Simulation summary

We ran r2SCAN on an O atom (bonded to 3 In and 1 Zn at 1.99 to 2.25 Å) in amorphous oxide with a metal composition of In:Ga:Zn = 5:1:3 (quenched structure 4, no defects) (remark: such values missed their lab check; a learned potential made the glass) and found that its ¹⁷O quadrupole coupling constant (C_Q) is -1.67 MHz and its asymmetry parameter η of the electric field gradient tensor is 0.88.
We ran rev-vdW-DF2 on an ordered monolayer of the phosphonic acid C11H23O3P (R-PO(OH)2 → RPO3H* + ½ H2, R = undec-10-enyl) on bare Mo(110) surface (3.58 molecules/nm², 1 per cell) and found that its gauche defect count of the molecular tails is 0 per cell, its number of adsorbate–surface bonds averaged over the molecules is 3 per molecule and its average O(molecule)–Mo(surface) bond distance is 2.25 Å.
When an O atom (bonded to 1 In and 2 Ga; 3.64 Å from the defect) at an O vacancy holding two H (charge +2; as one H on metal and a hydroxyl; the missing O was bonded to 3 Zn; nearest metals Zn at 1.8 Å, Zn at 2.2 Å, Zn at 2.5 Å, Zn at 3.2 Å and In at 3.7 Å) in amorphous InGaZnO4 (cooled at 270 K/ps) is calculated with HSE06 on r2SCAN geometries (remark: such values missed their lab check; a learned potential made the glass), the ¹⁷O quadrupole coupling constant (C_Q) is 4.65 MHz.
When clean a-HfO2 (in-plane supercell area: 1.19 nm2) is calculated with r2SCAN+rVV10 (remark: one patch of a glass that a learned potential made), the valence band maximum of the slab relative to vacuum is -7.09 eV and the slab EC relative to the vacuum level is -2.80 eV.
We ran r2SCAN+rVV10 on Mg in place of Ga at the 180° domain wall on (10-10) in wurtzite GaN (the zigzag inversion boundary IDB*, charge -1, one defect per 197 Å² of wall, wall moving held flat) (remark: not checked against measurements) and found that its DW migration barrier, defect-free, same wall area is 6.711 eV.
When the reaction N-H* + TaCl5 → N-TaCl4* + HCl on amorphous Si3N4 with 4.3 NH2 and 4.3 NH per nm² (1.16 nm² cell, gas at 10 Pa) is calculated with transition-state theory on rev-vdW-DF2//r2SCAN+rVV10 (remark: this method missed its lab check on sticking probabilities; its edge-sharing tetrahedra may be unusually reactive; one patch of a glass that a learned potential made; the adsorbed by-product has given its proton to another atom; the slab has a lower form), the decadic logarithm of the reverse reaction rate constant, k in s⁻¹, at 250 °C is 8.2.
We ran r2SCAN+rVV10 on a surface Ru atom (bonded to 3 H and 9 Ru, and to N of the adsorbate; 0.3 Å above the adsorbate-free surface's top heavy atom) beside intact adsorbed NO on 1 ML H(fcc)/Ru(0001) (areal coverage of 0.99 per square nanometer) (remark: a bond of the surface opens) and found that its shortest Ru-H bond distance is 1.58 Å, its largest bond length d(Ru–H) is 1.80 Å, its minimum Ru–Ru bond length is 2.67 Å, its max. Ru-Ru bond distance is 2.87 Å and its Ru–N bond length to the adsorbate is 2.09 Å.
We ran r2SCAN-D4//ωB97X-D3(BJ) on the gas-phase dissociative electron attachment e⁻ + Ag(CNMe) → Ag + CNMe⁻ (as loosely held pieces) (CNMe: methyl isocyanide) (remark: not checked against measurements) and found that its thermochemical threshold at 0 K is 0.56 eV.
When Zn on the Al site in B3 AlP (q = -1, n_def = 1 × 10²⁰ cm⁻³, no scattering by free carriers) is calculated with HSE06 (partly with r2SCAN force constants) + T-matrix and Boltzmann transport (remark: the same calculation in r2SCAN missed its lab check on dopants that give free carriers; the defect's scattering is probably a little low), the mean defect-induced phonon scattering rate at 1 THz is 0.098 ns⁻¹, the mean defect-induced phonon scattering rate at 1.5 THz is 0.75 ns⁻¹, the mean defect-induced phonon scattering rate at 2 THz is 4.9 ns⁻¹, the mean defect-induced phonon scattering rate at 3 THz is 190 ns⁻¹, the mean defect-induced phonon scattering rate at 4 THz is 74 ns⁻¹ and the mean defect-induced phonon scattering rate at 6 THz is 66 ns⁻¹.
We ran DD-PBE0 on HSE06 geometries on a pair made of a substitutional Au impurity and a substitutional C impurity in Si (charge 0, spin 1/2, about Cs symmetry, nucleus: Si with 4 Si at 2.36 Å, 3.87 Å from the atom with the most spin) and found that its atomic spin population (Voronoi partitioning) is 0.022 electrons.
We ran PBEsol on HSE06 geometries on interstitial H (charge +1; 0.5 Å into the amorphous SiO2 from the interface; nearest its centre are H at 0.0 Å, Si at 1.5 Å and O at 2.4 Å) in a stack of SiO2 on (001) silicon (model 3) (remark: atoms' shifts narrowly missed their lab check; one small model of the interface; includes a wider rearrangement of the stack) and found that its defect-induced initial-state ΔEB(O 1s) for one atom at a distance of 3.7 Å from the defect center is 0.24 eV.
When HfCl4 adsorbed on a full inhibitor layer of bis(dimethylamino)dimethylsilane (bound by SiMe2(NMe2)2 + H* → SiC4H12N* + C2H7N; 2.1 per nm²), less one molecule per cell, on a-SiO2 with a surface OH coverage of 4.1 per nm² (lateral cell area 1.45 nm², under 10 Pa of gas) is calculated with transition-state theory on HSE06-D3(BJ)//r2SCAN+rVV10 (remark: not checked against measurements; one patch of a glass that a learned potential made; the reference layer relaxed to a lower form; the slab has a lower form; with estimated vibrations), the log10 of the equilibrium fractional coverage of the molecular (non-dissociated) precursor state at 250 °C, ignoring its reactions is -2.3.
When gaseous SiOBr⁻ (singlet, anion of: bromooxosilicon) is calculated with ωB97X-D3(BJ), the Si–O distance is 1.538 Å, the Si–Br distance is 2.523 Å and the θ_Br-Si-O is 108 degrees.
We ran r2SCAN on an O atom (bonded to 4 In; 2.99 Å from the defect) at an O vacancy holding two H (charge 0; as two H on metals; the missing O was bonded to 2 In and 2 Zn; nearest metals In at 2.1 Å, Zn at 2.2 Å, Zn at 2.3 Å, In at 2.3 Å and Zn at 3.3 Å) in amorphous indium zinc oxide with an atomic In:Zn ratio of 2:1 (remark: such values missed their lab check; a learned potential made the glass) and found that its ¹⁷O quadrupole coupling constant (C_Q) is 2.35 MHz and its asymmetry parameter η of the electric field gradient tensor is 0.17.
When the gas-phase reaction BHBr2 → BBr2 + H is calculated with PBE0-D3(BJ) (remark: not checked against measurements), the molar enthalpy of reaction at 298 K is 415.0 kJ/mol and the ΔrS(298 K, 1 bar) is 117 J/(mol K).
When CsCl-type MgRh [No. 221] (crystal structure from r2SCAN) is calculated with PBEsol, the ballistic-limit conductance per cross-sectional area, current crossing the (001) plane is 0.967 ×10¹⁵ S/m², the ballistic-limit conductance per cross-sectional area, current crossing the (110) plane is 0.977 ×10¹⁵ S/m² and the ballistic-limit conductance per cross-sectional area, current crossing the (111) plane is 1.01 ×10¹⁵ S/m².
When a 5-layer stack of BN in Ab Bc Ca Ab Ba stacking (stacking notation starts at the bottom, capitals mark anions) is calculated with LDA (remark: not checked against measurements), the fixed lattice constant (a = a_monolayer) is 2.489 Å, the electrostatic potential jump from the vacuum below to the vacuum above is 445.6 mV and the 2D polarization Pz (+z upward, normal to the layers) is 3.945 pC/m.
When one HCl molecule in amorphous SiCN:H with a hydrogen content of 39 at.% (simulation cell Si36N22C28H54) (lowest-energy site in one cell, centered 2.7 Å from the nearest atom of the pristine glass, shortest contact H–N 1.66 Å) is calculated with rev-vdW-DF2 on r2SCAN+rVV10 geometries (remark: not checked against measurements; the glass is a bond-switching model; for the intact gas, which may also react with the glass), the energy of solution from the gas phase (negative if energetically favourable) is -0.60 eV.
When the reaction Mg* + SnCl4(g) → [1 Sn in Mg's place, with 2 Cl adsorbed]* + MgCl2(g) at a top Mg atom (originally bonded to 5 O) on bare MgO(100) (1.41 nm² cell) is calculated with RPBE//r2SCAN+rVV10 (remark: not checked against measurements), the reaction energy of the conversion is 0.70 eV.
When the γ-line for a rigid shift of 1/2[1-10] on the (111) plane of cubic CdTe [No. 216] (shuffle-set slip, 2×10²⁰ valence-band holes per cubic centimeter) is calculated with LDA on r2SCAN geometries (remark: not checked against measurements), the unstable stacking fault energy γ_usf with relaxation only normal to the slip plane is 485 mJ/m².
We ran r2SCAN on a Zn atom (neighbours O at 1.93, 1.97, 2.06 and 2.19 Å; H at 1.72 Å; nearest metal Ga at 2.93 Å; 1.72 Å from the defect) at interstitial H (charge 0; as H on metal; nearest metals Zn at 1.7 Å, Ga at 2.3 Å, Ga at 2.6 Å, Ga at 2.9 Å and Ga at 3.0 Å) in amorphous oxide with a metal composition of In:Ga:Zn = 1:2:1 (remark: a learned potential made the glass; this form is never the stable one in HSE06) and found that its s-projected atomic spin population (PAW sphere) is -0.009 electrons, its np↑ − np↓ within the atomic PAW sphere is 0.008 electrons and its d-orbital spin population in the atom's PAW sphere is 0.076 electrons.
We ran PBEsol + a Boltzmann size-effect model on anti-post-perovskite V3PN (no grain boundaries, completely diffuse surface scattering, orientation average) (remark: not checked against measurements; its bulk resistivity comes from a calculation that missed its lab check; the mean free path is too short for Boltzmann transport to be reliable) and found that its ρ_film (5 nm, 295 K) is 93.7 μΩ cm, its ρ_film (10 nm, 295 K) is 87.7 μΩ cm, its ρ_film (20 nm, 295 K) is 84.9 μΩ cm and its ρ_film (50 nm, 295 K) is 83.3 μΩ cm.
We ran r2SCAN+rVV10 on the short-circuited Ru(0001)/Pca2_1-Hf0.5Zr0.5O2(111)/Ru(0001) heterostructure (6 cation planes thick, ordered alloy, hcp Ru strained to fit the film, abrupt single-domain model, polarization counted from cubic fluorite, with 1/2 F added for each outermost cation at its top interface, polarized away from the top interface, at the interface that the polarization points toward) (remark: not checked against measurements) and found that its 2D density of O(film)···Ru(electrode) close contacts is 6.6 per nm², its closest O(film)···Ru(electrode) contact is 2.04 Å, its average contact length d_avg from oxygen in the film to ruthenium in the electrode is 2.09 Å, its 2D density of Zr(film)···Ru(electrode) close contacts is 17.7 per nm², its closest Zr(film)···Ru(electrode) contact is 2.95 Å and its average contact length d_avg from zirconium in the film to ruthenium in the electrode is 3.40 Å.
We ran PBE0-D3(BJ)//ωB97X-D3(BJ) on gaseous CI3 (name: triiodomethyl radical) and found that its first adiabatic ionization energy is 7.49 eV.